DFT results

r²SCAN run on Sr2Pt4Ga3Bi in P-4m2 finished: width of hyperbolic range = 0.00 eV, mean interband ε2 from 800 to 2500 nm = 42
r²SCAN run on Zr6AlSb2 in P-62m finished: width of hyperbolic range = 0.00 eV, mean interband ε2 from 800 to 2500 nm = 34
r²SCAN run on Ag2GaAl3 in P63/mmc finished: width of hyperbolic range = 0.00 eV, mean interband ε2 from 800 to 2500 nm = 89
r²SCAN run on AcAu2In2 in I4/mmm finished: width of hyperbolic range = 0.00 eV, mean interband ε2 from 800 to 2500 nm = 28
r²SCAN run on CaAu2Ga2 in P4/nmm finished: width of hyperbolic range = 0.00 eV, mean interband ε2 from 800 to 2500 nm = 45
r²SCAN run on MgIn2 in Immm finished: width of hyperbolic range = 0.00 eV, mean interband ε2 from 800 to 2500 nm = 50
r²SCAN run on MgRh8 in I4/mmm finished: width of hyperbolic range = 0.00 eV, mean interband ε2 from 800 to 2500 nm = 97
r²SCAN run on Ca3Au4Sn4 in Immm finished: width of hyperbolic range = 0.00 eV, mean interband ε2 from 800 to 2500 nm = 47